Hf2PdSb3 in P-4m2, tetragonal, r2SCAN structure | r²SCAN with spin–orbit coupling + Boltzmann transport with a constant mean free path (remark: not checked against measurements) | transverse orbital magnetoresistance Δρ/ρ at Bλ = 100 T nm (averaged over three axes): 2.5 % | transverse orbital magnetoresistance Δρ/ρ at Bλ = 1000 T nm (averaged over three axes): 73 % | longitudinal orbital magnetoresistance Δρ/ρ at Bℓ = 100 T nm, averaged over three axes: 0.86 % | longitudinal orbital magnetoresistance Δρ/ρ at Bℓ = 1000 T nm, averaged over three axes: 10 %
polar orthorhombic (Pca21) ZrO2 with La on 6.25% of the cation sites and compensating vacancies on 1.56% of the O sites, (001) film at 0% biaxial strain, one quasi-random Zr30La2O63 cell, single domain, axis 1 the long one and 3 along the polarization as counted from fluorite | r²SCAN+rVV10 (remark: not checked against measurements) | e33: -1.67 C/m² | e31: -1.64 C/m² | e32: -1.91 C/m² | e15: -0.30 C/m² | e24: 0.68 C/m²
diffusion of the Si self-interstitial along the (101) twin boundary in C54 TiSi2, with a the shortest axis and c the longest | DFT (PBEsol) (remark: not checked against measurements; may depend on the cell's width) | migration energy along [-101]: 0.34 eV | minimum migration barrier over directions, relative to the bulk value: 0.24 eV | migration barrier in the easiest direction minus the bulk's, plus the segregation energy: 0.55 eV
N2O on 4H-SiC(0001) terminated by one H atom per surface Si atom, coverage 1.02 per nm², intact | r²SCAN+rVV10 (remark: at best metastable, as a reacted form is lower in r2SCAN+rVV10) | smallest interatomic distance between non-bonded adsorbate N and surface H atoms: 2.88 angstrom | largest N-O bond length change upon adsorption: 0.001 angstrom | maximum adsorption-induced N–N bond length change: 0.000 angstrom
a-AlN, one Ne atom, at one cell's bottleneck, in a ring of 5 Al and 5 N atoms, centred 1.32 Å from the nearest atom of the undisturbed glass, closest contact Ne to N 2.22 Å | r²SCAN+rVV10 (remark: a learned potential made the glass; bonds of the glass change) | hopping distance for the barrier crossing: 2.4 angstrom | greatest start-to-end displacement of an atom of the glass matrix in the activated hop: 0.9 angstrom | saddle-point energy of that single hop relative to its higher-energy endpoint (lower-precision settings): 0.37 eV | energy barrier for that single jump from its lower-energy side at coarser settings: 1.00 eV
gas-phase reaction AuMe(N2) → AuMe + N2 | ωB97M(2)//PBE0-D3(BJ) (remark: this method missed its lab check) | bond dissociation enthalpy (BDE) at 298 K: 60.4 kJ/mol
amorphous InGaZnO4, O atom (of a hydroxyl; neighbours Ga at 1.86 Å (which has 4 O), Zn at 2.04 Å (4 O), Zn at 2.48 Å (5 O); H at 0.985 Å; 0.99 Å from the defect) at interstitial H (charge +1; as a hydroxyl; nearest metals Zn at 2.3 Å, Ga at 2.5 Å, Zn at 2.6 Å, Ga at 2.7 Å and Zn at 3.4 Å) | DFT (r2SCAN) (remark: such values missed their lab check; a learned potential made the glass; the sign means little, as η is near 1) | C_Q (e²qQ/h) of ¹⁷O: 5.48 MHz | η (EFG): 0.98
w-AlN(0001) capacitor with VO2-terminated SrVO3(001) electrodes under short-circuit boundary conditions, 8 cation planes thick, cubic perovskite SrVO3 strained to fit the film, abrupt single-domain model | PBEsol on r²SCAN+rVV10 geometries (remark: the same calculation in r2SCAN+rVV10 missed its lab check; an electrode reconstructed; sensitive to spin; includes any change in the interface's bonding) | electron barrier change ΔΦn upon polarization switching (away from the electrode minus toward it): 1.51 eV
pristine Pd(111) surface, etch step CCl4(g) → CCl3 (on 2 Pd) + Cl (on 3 Pd), where the CCl3 is held only through its Cl, with no bond from its C to the surface (CCl4 breaking its C-Cl bond), 1.05 nm² cell | rev-vdW-DF2//r²SCAN+rVV10 (remark: not checked against measurements; a far lower form of the product probably exists; its electronic state is in doubt) | energy change from the separated reactants to the product: -0.75 eV
amorphous gallium zinc oxide with an atomic Ga:Zn ratio of 2:1, O atom (bonded to 2 Ga and 1 Zn; 3.80 Å from the defect) at an O vacancy (charge 0; the missing O was bonded to 3 Ga; nearest metals Ga at 1.4 Å, Ga at 1.6 Å, Ga at 2.3 Å, Ga at 3.4 Å and Zn at 3.4 Å) | LAK on r²SCAN geometries (remark: such values missed their lab check; a learned potential made the glass) | C_Q (e²qQ/h) of ¹⁷O: 4.87 MHz
reaction cyclo[C(CH2CH3)(Si)CHCHCHCH]* → (EtCp)* + Si* on Ni-terminated δ-Ni2Si(100) (axes b < a < c) | harmonic transition-state theory on optB88-vdW//rev-vdW-DF2 (remark: the same calculation in rev-vdW-DF2 missed its lab check on barriers) | log10(kf/s⁻¹) at 200 °C: 6.3 | log10(kf/s⁻¹) at 300 °C: 7.6 | log10(kf/s⁻¹) at 400 °C: 8.5
freestanding Al2O3 thin film with (001) surfaces and 6 cation layers derived from the bulk θ structure (C2/m), indexed on a 11.8 × 2.9 × 5.6 Å cell, 2×1 cell, with 3 HF taken up on each face per 34 Å² cell | r²SCAN+rVV10 (remark: not checked against measurements) | mean metal–ligand bond distance ⟨d⟩ in metal layer 1 numbered from the surface and averaged over the two faces: 1.825 angstrom | mean metal–ligand bond distance ⟨d⟩ in metal layer 2 numbered from the surface and averaged over the two faces: 1.850 angstrom | mean metal–ligand bond distance ⟨d⟩ in metal layer 3 numbered from the surface and averaged over the two faces: 1.850 angstrom
wurtzite AlN with Sc on 25% of the cation sites, (0001) film at -1% biaxial strain, one quasi-random Al36Sc12N48 cell, lowest unconstrained path found for polarization reversal in 48 formula units | DFT (PBEsol) (remark: not checked against measurements) | polarization reversal barrier: 80.0 meV per formula unit
bare Mo(110) surface, Cl atom (bonded to B, and to Mo of the surface; one of 3 alike) of intact adsorbed BCl3, coverage 0.89 per nm² | r²SCAN+rVV10 (remark: at best metastable, as a reacted form is lower) | d(Cl–B): 1.88 angstrom | Cl(adsorbate)-Mo(surface) bond distance: 2.55 angstrom | height along the surface normal, measured from the adsorbate-free slab's topmost heavy atom: 2.6 angstrom
amorphous mixed oxide of indium, gallium and zinc in the atomic proportions 1:2:1, O atom (bonded to 2 In and 1 Zn; 3.05 Å from the defect) at an O vacancy (charge +2; the missing O was bonded to 1 Ga and 3 Zn; nearest metals Zn at 2.2 Å, Zn at 2.4 Å, Ga at 2.7 Å, Zn at 2.9 Å and In at 3.5 Å) | LAK on r²SCAN geometries (remark: such values missed their lab check; a learned potential made the glass) | C_Q (e²qQ/h) of ¹⁷O: 5.20 MHz
alpha-quartz SiO2 in P3221, Os on Si's site, net spin 2 μB at charge +2 and 1 μB at charge +1 | DD-r²SCAN (remark: the spin is unsure; such barriers missed their lab check, and real ones can be far lower) | classical hole capture barrier at charge +1 from the configuration coordinate diagram: 0.21 eV | non-radiative hole-capture barrier by Marcus theory, starting from charge state +1: 0.14 eV
clean Si(100)-p(2×2) with buckled dimers, Nb atom (in Cl2Nb; bonded to 2 Cl, and to 3 Si of the surface) of reacted NbCl5 (split into Cl2Nb (on Si) and 3 × Cl (on Si)), coverage 0.85 per nm² | r²SCAN ΔSCF on r²SCAN+rVV10 geometries (remark: not checked against measurements; other products may be lower; less sure for a transition metal in a compound) | Nb 3d5/2 binding-energy shift excluding final-state relaxation, relative to Nb coordinated to 5 Cl in gaseous NbCl5: -2.34 eV
bare TiN(100) surface relative to an amorphous Si3N4 surface with NH2 and NH densities of 4.3 and 4.3 nm⁻², initial uptake of tricarbonyl(1,3-cyclohexadiene)ruthenium with no inhibitor, precursor at 10 Pa | transition-state theory on r²SCAN+rVV10 (no better than guessing on published processes) (remark: this method missed its lab check on sticking probabilities; first steps on ideal surfaces, not a film's selectivity; one patch of a glass that a learned potential made; the limits are for a further step that takes 1 s or no time; the slab has a lower form; this approach missed its lab check on selectivity; uptake on TiN(100) may be too high) | lower-bound estimate of the decadic logarithm of the uptake-rate ratio of TiN(100) to Si3N4 at 250 °C: 11.8 | lower-bound estimate of the decadic logarithm of the uptake-rate ratio of TiN(100) to Si3N4 at 350 °C: 9.8 | upper limit of log10 of the uptake rate on TiN(100) over that on Si3N4 at 250 °C: 13.5 | upper limit of log10 of the uptake rate on TiN(100) over that on Si3N4 at 350 °C: 11.9
amorphous WO3 with 4.1 OH per nm² (a model of tungsten's native oxide), reaction O-H* + Hf(NMe2)4 → O-Hf(NMe2)3* + HNMe2 (Hf(NMe2)4 = tetrakis(dimethylamido)hafnium) at a full inhibitor layer of trimethoxy(propyl)silane (bound by Si(nPr)(OMe)3 + H* → SiC5H13O2* + CH4O; 2.0 per nm²), 1.46 nm² cell, gas at 10 Pa | transition-state theory on rev-vdW-DF2//r²SCAN+rVV10 (remark: not checked against measurements; from a constrained structure, not a true saddle; its electronic state is in doubt; one patch of a glass that a learned potential made; with estimated vibrations) | log10(r_net / s⁻¹) per site at 150 °C, competing reactions neglected: -16.1 | log10(r_net / s⁻¹) per site at 250 °C, competing reactions neglected: -14.1 | log10(r_net / s⁻¹) per site at 350 °C, competing reactions neglected: -12.6
the reaction 3 Ir(CH2CHCH2)(CO)3(g) + SiH2Cl2(g) → Ir3Si(s) + 3/2 CH3CHCH2(g) + 3/2 CH2CCH2(g) + 9 CO(g) + 2 HCl(g) | RPBE//rev-vdW-DF2 (remark: this method missed its lab check, putting depositions too far uphill) | ΔEel for the reaction: 6.47 eV | free energy of reaction, ΔGr, at 200 °C and a partial pressure of 1 bar for each gas: -0.94 eV | free energy of reaction, ΔGr, at 300 °C and a partial pressure of 1 bar for each gas: -2.34 eV | free energy of reaction, ΔGr, at 400 °C and a partial pressure of 1 bar for each gas: -3.72 eV
the gas-phase dissociation Cu(OAc)2⁺ → Cu(OAc)⁺ + OAc | ωB97M-V//ωB97X-D3(BJ) (remark: not checked against measurements) | dissociation energy (T = 0 K): 2.86 eV
missing O atom with N added, near the boundary of amorphous Al2O3 on amorphous In3GaZn2O8, 0.4 Å into the amorphous Al2O3 from interface 1 | HISS (remark: one site in one model; not checked against measurements) | energy gain on capture of a free N atom (positive if bound) without change of the charge state +1: 4.15 eV | energy gain on capture of a free N atom (positive if bound) without change of the charge state 0: 5.66 eV
interstitial O in amorphous In-Ga-Zn oxide (In:Ga:Zn = 2:1:1), at a site where it rests at charge 0 as a peroxide ion, with O bonded to Ga at 2.09 Å, In at 2.29 Å, and O bonded to In at 2.18 Å, In at 2.19 Å | DFT (r2SCAN) (remark: a learned potential made the glass; not checked against measurements, and a related check on crystals missed; the RPA puts such levels lower in energy; one site in one model) | (0/−2) charge transition level below the CBM: 0.59 eV
an isolated pair of neutral Ar and Ti atoms, lowest electronic state found, relative to the separate atoms | scalar-relativistic PBE0 (remark: not checked against measurements) | two-body interaction energy at 0.5 Å separation: 860.3 eV | two-body interaction energy at 0.6 Å separation: 517.8 eV | two-body interaction energy at 0.7 Å separation: 322.4 eV | two-body interaction energy at 0.8 Å separation: 197.5 eV | two-body interaction energy at 0.9 Å separation: 123.5 eV | two-body interaction energy at 1 Å separation: 82.09 eV